Computed values

Compound	Symmetry	System	Theory	Remark	Result
Ti2Ta2W2C3	C2/m	-	PBEsol	doubtful	D(E) averaged from about 0.2 eV below to about 0.2 eV above E$_F$ 0.346 states/eV per atom
Pd4Cu3Sn2	C2/m	-	PBEsol+SOC	-	D(E) averaged from about 0.2 eV below to about 0.2 eV above E$_F$ 0.281 states/eV per atom
Nb$_5$Te$_4$	I4/m, #87	-1% (001) biaxial strain	r²SCAN	-	D(E) averaged from about 0.2 eV below to about 0.2 eV above E$_F$ 0.596 states/eV per atom; strain energy per atom 2.286 meV atom⁻¹; average in-plane stress (tensile positive) -1.463 GPa
BaIn$_6$Zn	P4/mmm, #123	-	r²SCAN	-	D(E) averaged from about 0.2 eV below to about 0.2 eV above E$_F$ 0.290 states/eV per atom
YZr2Rh4Zn	R-3m	on the lattice of ScZr2Rh4Zn	PBEsol	-	D(E) averaged from about 0.2 eV below to about 0.2 eV above E$_F$ 0.690 states/eV per atom
Co2Ag2Ru3	Cm	-	HSE06	doubtful: it relaxed to a cell whose proportions differ from the given one's by over 8%	D(E) averaged from about 0.2 eV below to about 0.2 eV above E$_F$ 0.426 states/eV per atom; spin polarisation near the Fermi level -35.57 %; maximum atom-resolved spin moment 2.261 μ_B
B$_4$W	Immm, #71	applied [100]–[010] shear of +2.25%	PBEsol	-	D(E) averaged from about 0.2 eV below to about 0.2 eV above E$_F$ 0.084 states/eV per atom; strain energy per atom 4.053 meV atom⁻¹; shearing stress 6.819 GPa
NiSn$_2$U$_2$Zn	P$\bar{6}$m2, #187	-	AM05	-	D(E) averaged from about 0.2 eV below to about 0.2 eV above E$_F$ 1.514 states/eV per atom; spin polarisation near the Fermi level 34.88 %; maximum atom-resolved spin moment 2.118 μ_B
AlAs$_2$In$_2$Sb	P$\bar{3}$m1, #164	-1.5% (0001) biaxial strain	HSE06	-	D(E) averaged from about 0.2 eV below to about 0.2 eV above E$_F$ 0.360 states/eV per atom
AuY	Cmcm, #63	-	LDA (VWN)	-	D(E) averaged from about 0.2 eV below to about 0.2 eV above E$_F$ 0.715 states/eV per atom; mean Fermi velocity ⟨v$_F$⟩ 3.762 10⁵ m/s
V3Pd2Pt	P4/mmm	+1.6% uniaxial strain along [110]	mBEEF	-	D(E) averaged from about 0.2 eV below to about 0.2 eV above E$_F$ 0.743 states/eV per atom
Co$_2$NiRhW$_2$	C2, #5	+1.6% (001) biaxial strain	optB88-vdW	-	D(E) averaged from about 0.2 eV below to about 0.2 eV above E$_F$ 1.034 states/eV per atom